| Crystal | Space group | System | Theory | Remark | N↑ − N↓ in the atom's Voronoi cell [electrons] |
|---|---|---|---|---|---|
| HfO2 | Pca21 | O monovacancy adjacent to substitutional Si on the Hf site, charge +1, spin 1/2, on the O site with 4 Hf at a mean 2.18 Å, about C1 symmetry, nucleus: Hf with 6 O at 2.03 to 2.23 Å, 3.48 Å from the atom with the most spin | PBEsol on HSE06 geometries | the electron may be partly the host's own | 0.198 |